a-InGaZnO (In:Ga:Zn = 3:1:1), In atom (bonded to 6 O; 2.45 Å from the defect) at interstitial H (charge +1; as a hydroxyl; nearest metals Zn at 2.2 Å, In at 2.4 Å, In at 2.6 Å, Ga at 2.6 Å and In at 2.9 Å) by r²SCAN (remark: such values missed their lab check, which had only other elements; a learned potential made the glass) → ¹¹⁵In quadrupolar coupling constant C_Q 166 MHz, EFG asymmetry parameter η 0.62
a-InGaZnO (In:Ga:Zn = 10:1:1), In atom (with a share of the trapped electrons; neighbours O at 2.11, 2.12 and 2.14 Å; H at 2.25 Å; nearest metal In at 2.87 Å; 1.47 Å from the defect) at an O vacancy with one H 2.3 Å away (charge -1; as H on metal; the missing O was bonded to 3 In; the metals nearest to the vacant site are In at 1.5 Å, In at 1.9 Å, In at 2.3 Å, In at 3.1 Å and In at 3.5 Å) by LAK on r²SCAN geometries (remark: such values missed their lab check, which had only other elements; a learned potential made the glass; it may ionize in a larger cell; metals trap two of the electrons, and in HSE06 such forms are almost never as stable as charge +1) → ¹¹⁵In quadrupolar coupling constant C_Q -179 MHz, EFG asymmetry parameter η 0.39
a-InGaZnO (In:Ga:Zn = 4:1:1), In atom (bonded to 6 O at 2.06 to 2.36 Å), defect-free, quenched sample 6 by HSE06 on r²SCAN geometries (remark: such values missed their lab check, which had only other elements; a learned potential made the glass) → ¹¹⁵In quadrupolar coupling constant C_Q 102 MHz
indium zinc oxide (amorphous, 2 In per 1 Zn), In atom (with a share of the trapped electrons; neighbours O at 2.14, 2.15 and 2.22 Å; nearest metal Zn at 2.69 Å; 3.23 Å from the defect) at an O vacancy holding one H (charge -1; as H on metal; the missing O was bonded to 2 In and 2 Zn; nearest metals Zn at 2.1 Å, Zn at 2.2 Å, In at 2.5 Å, In at 2.5 Å and In at 3.2 Å) by r²SCAN (remark: such values missed their lab check, which had only other elements; a learned potential made the glass; the structure isn't a minimum in HSE06; it may ionize in a larger cell; metals trap two of the electrons, and in HSE06 such forms are almost never as stable as charge +1; includes a lasting rearrangement of the glass) → ¹¹⁵In quadrupolar coupling constant C_Q 222 MHz, EFG asymmetry parameter η 0.78
amorphous In-Ga oxide (In:Ga = 2:1), In atom (bonded to 6 O; 3.64 Å from the defect) at interstitial H (charge -1; as H on metal; nearest metals In at 2.0 Å, In at 2.0 Å, Ga at 3.0 Å, Ga at 3.2 Å and In at 3.5 Å) by LAK on r²SCAN geometries (remark: such values missed their lab check, which had only other elements; a learned potential made the glass; usually not the lowest form at this charge; includes a lasting rearrangement of the glass) → ¹¹⁵In quadrupolar coupling constant C_Q 92 MHz
indium gallium oxide (amorphous, 3 In per 1 Ga), In atom (bonded to 6 O; 3.06 Å from the defect) at interstitial H (charge -1; as H on metal; nearest metals In at 1.9 Å, In at 1.9 Å, In at 2.4 Å, In at 3.1 Å and In at 3.2 Å) by HSE06 on r²SCAN geometries (remark: such values missed their lab check, which had only other elements; a learned potential made the glass; usually not the lowest form at this charge) → ¹¹⁵In quadrupolar coupling constant C_Q 259 MHz
indium gallium oxide (amorphous, 1 In per 1 Ga), In atom (bonded to 5 O; 3.03 Å from the defect) at an O vacancy holding one H (charge +1; as H on metal; the missing O was bonded to 3 In and 1 Ga; nearest metals In at 2.5 Å, In at 2.5 Å, In at 2.7 Å, Ga at 2.7 Å and In at 3.0 Å) by r²SCAN (remark: such values missed their lab check, which had only other elements; a learned potential made the glass; includes a lasting rearrangement of the glass) → ¹¹⁵In quadrupolar coupling constant C_Q -125 MHz, EFG asymmetry parameter η 0.89
amorphous In-Zn oxide (In:Zn = 5:1), In atom (bonded to 6 O; 2.52 Å from the defect) at interstitial H (charge -1; as a hydroxyl; nearest metals Zn at 2.4 Å, Zn at 2.4 Å, Zn at 2.5 Å, In at 2.5 Å and In at 3.1 Å) by LAK on r²SCAN geometries (remark: such values missed their lab check, which had only other elements; a learned potential made the glass; metals trap two of the electrons, and in HSE06 such forms are almost never as stable as charge +1; includes a lasting rearrangement of the glass) → ¹¹⁵In quadrupolar coupling constant C_Q -150 MHz
a-InGaZnO (In:Ga:Zn = 1:2:1), In atom (with a share of the trapped electrons; neighbours O at 2.12, 2.15, 2.18 and 2.44 Å; nearest metal In at 2.84 Å; 4.49 Å from the defect) at interstitial H (charge -1; as a hydroxyl; nearest metals Ga at 2.3 Å, Ga at 2.3 Å, Zn at 2.8 Å, Zn at 3.0 Å and In at 3.0 Å) by r²SCAN (remark: such values missed their lab check, which had only other elements; a learned potential made the glass; metals trap two of the electrons, and in HSE06 such forms are almost never as stable as charge +1; includes a lasting rearrangement of the glass) → ¹¹⁵In quadrupolar coupling constant C_Q 397 MHz, EFG asymmetry parameter η 0.07
amorphous In-Ga-Zn oxide (In:Ga:Zn = 5:1:6), In atom (bonded to 6 O; 3.80 Å from the defect) at an O vacancy with one H 2.4 Å away (charge -1; as H on metal; the missing O was bonded to 1 In and 2 Zn; the metals nearest to the vacant site are Zn at 1.5 Å, Zn at 1.6 Å, In at 2.4 Å, Zn at 2.8 Å and Zn at 2.9 Å) by HSE06 on r²SCAN geometries (remark: such values missed their lab check, which had only other elements; a learned potential made the glass; it may ionize in a larger cell; metals trap two of the electrons, and in HSE06 such forms are almost never as stable as charge +1) → ¹¹⁵In quadrupolar coupling constant C_Q 138 MHz
a-InGaZnO (In:Ga:Zn = 1:3:2), In atom (bonded to 5 O; 3.25 Å from the defect) at an O vacancy (charge +2; the missing O was bonded to 2 Ga and 1 Zn; nearest metals Ga at 2.0 Å, Zn at 2.2 Å, Ga at 2.2 Å, Ga at 2.9 Å and Ga at 2.9 Å) by HSE06 on r²SCAN geometries (remark: such values missed their lab check, which had only other elements; a learned potential made the glass) → ¹¹⁵In quadrupolar coupling constant C_Q -379 MHz
indium zinc oxide (amorphous, 1 In per 1 Zn), In atom (bonded to 5 O; 3.05 Å from the defect) at an O vacancy (charge 0; the missing O was bonded to 3 In and 1 Zn; nearest metals Zn at 1.6 Å, In at 2.0 Å, In at 2.0 Å, In at 2.9 Å and In at 3.1 Å) by HSE06 on r²SCAN geometries (remark: such values missed their lab check, which had only other elements; a learned potential made the glass) → ¹¹⁵In quadrupolar coupling constant C_Q -94 MHz